{"compound": "4H-carborundum", "space_group": "P63mc", "system": "iron interstitial, 4H polytype, charge +1, spin 3/2, about C3v symmetry, nucleus: Si with 4 C at 1.88 to 1.90 Å, 3.87 Å from the atom with the most spin, mean of 3 alike", "method": "r2SCAN on HSE06 geometries", "net spin within the atom's Voronoi cell [electrons]": 0.011}
{"compound": "alpha-quartz silicon dioxide", "system": "substitutional magnesium impurity at the silicon site adjacent to an oxygen monovacancy, charge +1, spin 1/2, about C1 symmetry, nucleus: Si with 4 O at 1.59 to 1.67 Å, 1.67 Å from the atom with the most spin", "method": "PBEsol on HSE06 geometries", "remark": "HSE06, which gave the structure, may spread the hole too far", "net spin within the atom's Voronoi cell [electrons]": -0.007}
{"compound": "β-trisilicon tetranitride", "system": "substitutional carbon impurity at the silicon site adjacent to a substitutional carbon impurity at the silicon site, charge +1, spin 1/2, about Cs symmetry, nucleus: Si with 4 N at 1.71 to 1.77 Å, 3.95 Å from the atom with the most spin, mean of 2 alike", "method": "PBEsol on HSE06 geometries", "net spin within the atom's Voronoi cell [electrons]": 0.003}
{"compound": "m-hafnium dioxide", "system": "substitutional carbon impurity at the oxygen site, charge +1, spin 1/2, on the O site with 3 Hf at a mean 2.08 Å, about C1 symmetry, nucleus: O with 3 Hf at 2.05 to 2.13 Å, 2.72 Å from the atom with the most spin", "method": "r2SCAN on HSE06 geometries", "net spin within the atom's Voronoi cell [electrons]": 0.032}
{"compound": "diamond cubic Si", "space_group": "Fd-3m", "system": "Al on Si's site next to interstitial Fe, charge 0, spin 3/2, about Cs symmetry, nucleus: Si with 3 Si at 2.35 to 2.36 Å, 1 Al at 2.49 Å and 1 Fe at 2.68 Å, 2.68 Å from the atom with the most spin", "method": "DD-PBE0 on HSE06 geometries", "net spin within the atom's Voronoi cell [electrons]": 0.046}